Calculated properties

## thermal ALD of Rh on Rh(211) from Rh(EtCp)(chd), then H2O, doses: 10 Pa for 2 s then 100 Pa for 10 s, with 5 s purges, chd: 1,3-cyclohexadiene
a mean-field microkinetic model on RPBE//rev-vdW-DF2 (worse than guessing on published processes) results
remark: this model missed its lab check; every site acts as a step edge in the model; the precursor already loosens a ligand as it lands; the model has no sink for the precursor's carbon, so any that stays limits growth; self-limited growth; growth that counts as self-limited may still rise with the dose
net Rh atom uptake per ALD cycle at 400 °C: 1.7 atoms/nm²